| formula | space group | system | theory | remark | result |
|---|---|---|---|---|---|
| CaCuSn | P31m | neutral Ca vacancy, 27-atom cell, from the pure elements | rev-vdW-DF2 | doubtful: it includes the strain energy of another functional's geometry | formation energy 2.36 eV |
| ScPt2Zn | I-4m2 | (100) surface, 5.7 Å film | SCAN+rVV10 | - | density of states within about 0.2 eV of the Fermi level 0.650 states/eV per atom |